Simulation summary

* β-phase Ga2O3 (010) facet with a hydroxyl layer of 5.8 terminally bound and 5.8 bridge-bonded OH per nm², S atom (in C2H5S; bonded to C, and to Ga of the surface; accepting an H bond from O) of the adsorbed product of the step OH* + EtSH → SEt* + H2O, surface concentration Γ = 0.73 nm⁻²: r2SCAN on r2SCAN+rVV10 geometries (remark: the product may have lower forms) Bader charge of S (ground state) -0.51 e, Bader charge of S (with the core hole, counting its charge) -0.28 e, adsorbate's gain of Bader electrons with the core hole (which overstates the charge transfer) 0.36
* GaAs [F-43m], S on As's site at the antiphase boundary on (110), after sliding sideways from the ideal structure, charge +1: r2SCAN (VASP) Bader charge of S (on the site nearest the fault plane) -0.8 e, shortest S-As distance (on the site nearest the fault plane) 2.378 Å, displacement of S off its site (on the site nearest the fault plane) 0.06 Å, Bader charge of S (far from the fault) -0.9 e, shortest S-Ga distance (far from the fault) 2.491 Å, displacement of S off its site (far from the fault) 0.00 Å